## ordered ZnTe₀.₇₅S₀.₂₅ (space group #9), 42% unlike-species pairs, P1 ordering
Stillinger-Weber (force field) results
bulk modulus K: 75 GPa

## Fe2AsSb (space group Amm2), +3% biaxial strain in the (001) plane, other dimensions held
PBEsol results
theoretical bandgap energy: 0.0 eV

## Ge₃Hf₃N₈ (space group #174)
PET-OMat-S (machine-learned potential) results
remark: without LO-TO splitting
top zone-centre optical mode: 835 cm⁻¹

## Ni₂PCl (space group #115), (001) plane strained biaxially by +1%
PBE results
lattice parameter a: 3.140 Å
length of lattice vector c: 6.544 Å
crystal density: 4.730 g/cm^3
average nearest-neighbor distance: 2.218 Å
shortest Cl–neighbor distance in the first coordination shell: 2.373 Å
longest Cl bond length in the first coordination shell: 2.373 Å

## As₃SbSeTe₅ (space group #8)
PET-OMAD-S (machine-learned potential) results
heat of formation: -0.1 eV/atom

## Sc2AlN3 (space group C2/c), +0.5% biaxial strain in the (100) plane
PET-MAD-S 1.6 (machine-learned potential) results
E(ε) − E(0): 0.875 meV/atom
mean in-plane stress σ_∥ (positive = tensile): 2.593 GPa

## CdI₂, two-dimensional crystal
HSE06 results
EA: 3.4 eV

## ordered AlP₀.₇₅As₀.₂₅ (space group #166)
GFN1-xTB (tight binding) results
lowest optical-branch frequency at the BZ center (negative for an imaginary mode): 88.04 cm⁻¹